DFT results

Calculations on TaW (#65) with PBEsol yield a longest distance from W to its first shell of neighbours of 2.789 Å. With PBEsol, we obtain for WMo3 (#10) ((001) plane strained biaxially by -3%) a longest distance from W to its first shell of neighbours of 2.790 Å and a strain normal to the (001) plane of 3.116 %. With PBE, we obtain for SnWO5 (#26) ((100) plane strained biaxially by +1.6%) a longest distance from W to its first shell of neighbours of 1.888 Å and a strain normal to the (100) plane of 0.008 %. With LDA, we obtain for WGeSi (#63) (+0.8% [100] uniaxial strain) a longest distance from W to its first shell of neighbours of 2.706 Å and a mean transverse strain of -0.111 %.